First-principles data

With DFT (LDA), we obtain for the (100) surface of Y2Ni2Cu3 [C2/m] (13.2 Å film) a workfunction of 3.4 eV.
Calculations on the (001) surface of PdAu2Al6 [Immm] (12.6 Å film) with r²SCAN+rVV10 yield a workfunction of 4.6 eV.
Calculations on the (001) surface of Ni3Bi2Te2 [C2/m] (11.5 Å film) with r²SCAN+rVV10 yield a workfunction of 4.4 eV.
With DFT (PBEsol), we obtain for a NiFe4Mn2(11-20) slab [R-3m, #166] (4.8 Å film) (remark: doubtful) a workfunction of 4.3 eV.
Calculations on an Ag4BaAs2(0 0 1) slab [P4_2/mnm, #136] (6.4 Å film) with DFT (PBEsol) yield a workfunction of 3.9 eV.
Calculations on a MoWNb(1 1 0) slab [I4mm, #107] (11.2 Å film) with DFT (PBEsol) yield a workfunction of 4.6 eV.
Calculations on an Al4Ni3Ti(1 0 0) slab [I4/mmm, #139] (9.7 Å film) with hybrid DFT (HSE06) (remark: doubtful) yield a workfunction of 4.5 eV.
Calculations on a (10-10) film of Mg3La3PdIn2 (about 13 Å thick (on the ordered crystal's own axes), with Al for the outermost In) with DFT (PBEsol) yield a workfunction of 3.0 eV.
Calculations on a SnInCu2(1 0 0) slab [Pmmn, #59] (8.1 Å film) with r²SCAN+D3(BJ) yield a workfunction of 4.5 eV.
Calculations on a W4VTa(1 1 0) slab [P4/mmm, #123] (6.7 Å film) with HSE12+SOC yield a workfunction of 4.9 eV.
With DFT (PBEsol), we obtain for the (11-20) surface of Ti6Ta2Mo [P-3] (3.9 Å film) a workfunction of 4.1 eV.
Calculations on a Zn3ZrSc(0 0 1) slab [Cmcm, #63] (8.5 Å film) with r²SCAN+D3(BJ)-ATM yield a workfunction of 4.1 eV.
Calculations on an Al3Zr5(1 0 1) slab [I4/mcm, #140] (9.6 Å film) with DFT (r2SCAN) yield a workfunction of 3.8 eV. As measured, Al3Zr5 (phase not stated) has a work function of 3 eV (1550 K, approximate).
With DFT (r2SCAN), we obtain for an ordered Hf1.5Zr0.5BiP(11-20) slab [P3m1, #156] (7.6 Å film) a workfunction of 4.1 eV.
Calculations on a nanosheet of MoZrTe4 [Cm, #8] (1 layer) with rVV10 yield a workfunction of 5.3 eV.
With DFT (PBEsol), we obtain for a NbTiSi4(1 1 0) slab [F222, #22] (4.1 Å film) a workfunction of 4.2 eV.
Calculations on a Fe3Ge(1 1 0) slab [Fm-3m, #225] (4.0 Å film) with DFT (r2SCAN) yield a workfunction of 4.6 eV.
Calculations on a CoMnCrSi(1 1 0) slab [F-43m, #216] (7.9 Å film) with BEEF-vdW (remark: doubtful) yield a workfunction of 4.9 eV.
Calculations on a (001) film of Sr3Rh4Zn2 (about 8 Å thick (on the ordered crystal's own axes), with Pt for the outermost Rh) with DFT (PBEsol) yield a workfunction of 2.9 eV.
With optB88-vdW, we obtain for a SnInAu4Sb2(1 0 0) slab [I4/mmm, #139] (14.1 Å film) a workfunction of 4.7 eV.
Calculations on an Ir3Ru(10-10) slab [R-3m, #166] (7.8 Å film) with BLYP yield a workfunction of 4.6 eV.
Calculations on an AgPd3Te(0 1 0) slab [P2_1/m, #11] (9.4 Å film) with r²SCAN+SOC yield a workfunction of 4.6 eV.
With r²SCAN+rVV10, we obtain for the (110) surface of TiNi4Al5 [P4/mmm] (4.0 Å film) a workfunction of 4.7 eV.
With DFT (PBEsol), we obtain for the (010) surface of Zr6C5O [C2/m] (9.9 Å film) a workfunction of 3.6 eV.